DFT results

r²SCAN gives tetragonal HfCdCu2O4 (No. 107) a volume of 12.3 Å³ per atom.